PBEsol run on Rb2HgSiSe4 (space group I-42m) finished: atomic volume = 28.6 Å^3/atom
PBEsol run on HfSi3CGe3 (space group R3m) finished: atomic volume = 19.5 Å^3/atom
PBEsol run on MoIr5 (space group Cmmm) finished: atomic volume = 14.2 Å^3/atom
revTPSS run on GaB2P2Sb (space group P3m1) finished: atomic volume = 16.6 Å^3/atom
PBEsol run on Hf2MgN (space group Cmcm) finished: atomic volume = 16.5 Å^3/atom
r2SCAN+D3(BJ)-ATM run on ZnAl2GeO6 (space group P-3m1) finished: atomic volume = 10.5 Å^3/atom
r2SCAN+rVV10 run on ordered Sr0.5Ca0.5S2 (space group P2/c) finished: atomic volume = 24.4 Å^3/atom
PET-OMAD-S (machine-learned potential) run on Sr3Hg2Mg2P4 (space group P-3m1) finished: atomic volume = 24.0 Å^3/atom